| formula | case | method | remark | out-of-plane d33,f of a substrate-clamped film [pm/V] |
|---|---|---|---|---|
| wurtzite ZnO with Mg on 50% of the cation sites | (0001) film at +1% biaxial strain, one quasi-random Zn24Mg24O48 cell, single domain | r²SCAN | the same calculation in r2SCAN+rVV10 missed its lab check | 10.72 |
| Y-substituted wurtzite AlN (16.7% cation-site substitution) | (0001) film, biaxial strain ε = +1%, one Al40Y8N48 quasirandom cell, no domain walls | r²SCAN+rVV10 | this method missed its lab check | 7.20 |
| polar Pca2₁ HfO2 containing La on 6.25% of cation sites together with compensating O-site vacancies on 1.56% of O sites | ε_biax = -3%, (001) film, one Hf30La2O63 SQS, monodomain, axes: 1 long, 3 along P (P = 0 in fluorite) | r²SCAN | not checked against measurements; functionals disagree widely | -0.04 |
| Ca-substituted wurtzite ZnO (8.33% cation-site substitution) | (0001) film, biaxial strain ε = +1%, one Zn44Ca4O48 quasirandom cell, no domain walls | GGA-PBEsol | the same calculation in r2SCAN+rVV10 missed its lab check | 9.46 |
| ZrO2, polar orthorhombic phase (Pca21) | film orientation (011), biaxial strain -3%, domain state: single, tensor axes: 1 = long axis, 3 = P direction from the fluorite reference | r²SCAN+rVV10 | not checked against measurements | -1.57 |
| Gd-substituted wurtzite GaN (8.33% cation-site substitution) | (0001) film, biaxial strain ε = +3%, one Ga44Gd4N48 quasirandom cell, no domain walls | r²SCAN+rVV10 | this method missed its lab check | 5.00 |
| wurtzite AlN alloyed with Zn and Si at 16.7% and 16.7% of the cation sites, respectively | (0001) film, biaxial strain ε = +3%, one Al32Zn8Si8N48 quasirandom cell, no domain walls | GGA-PBEsol | the same calculation in r2SCAN+rVV10 missed its lab check | 6.54 |
| polar Pca2₁ HfO2 containing Sr on 3.12% of cation sites together with compensating O-site vacancies on 1.56% of O sites | ε_biax = -1%, (001) film, one Hf31SrO63 SQS, monodomain, axes: 1 long, 3 along P (P = 0 in fluorite) | r²SCAN+rVV10 | not checked against measurements | -2.83 |